Computed values

MS-PBEl predicts that As1 Mn3 in #223 has a net magnetic moment μ of 1.5 μB per atom.

DFT (PBEsol) predicts that Co2 Ni1 Pd6 in #69 (under biaxial strain of +0.75% in the (001) plane) has a net magnetic moment μ of 0.7 μB per atom.